With r2SCAN+rVV10 fit to orders, mean field, we obtain for CrVF4 [C2/m] (transition: Néel) a T_N^MF (total-energy mapping) of 41 K. Calculations on CrTe2 [Fd-3m] with PBE yield an E_form of -0.2 eV atom⁻¹.